formula	symmetry	functional	remark	extinction coefficient at 589 nm
AsIn3PSb	Pm	SOGGA	doubtful	1.552